Computed values

r2SCAN+rVV10 predicts that the reaction Al* + TMEDA(g) → Al(TMEDA)* (TMEDA = tetramethylethylenediamine) at a top Al atom (originally bonded to 5 F) on (11$\bar{2}$0) surface of α-AlF$_{3}$ (surface unit cell of 1.39 nm²) (remark: not checked against measurements) has a reaction energy ΔE for taking up the ligand of -3.15 eV.

r2SCAN+rVV10 gives the reaction Hf(CO)* + CO(g) → Hf(CO)2* at the added Hf atom (originally bonded to 6 F) on HfF4(100) with one added HfF4 unit (1.52 nm² cell) (remark: not checked against measurements) a reaction energy ΔE for taking up the ligand of -0.50 eV.

RPBE//r2SCAN+rVV10 gives the reaction Zr(acnac)2* + Hacnac(g) → Zr(acnac)3* + H* (on O) (acnac = 4-iminopent-2-en-2-olate) at a top Zr atom (originally bonded to 6 O) on m-ZrO$_{2}$($\bar{1}$11), clean surface (surface unit cell of 1.33 nm²) (remark: not checked against measurements; a state may be metastable; crowded by its periodic images; the last uptake includes an O atom's return to its site) a reaction energy ΔE for taking up the ligand of 1.04 eV.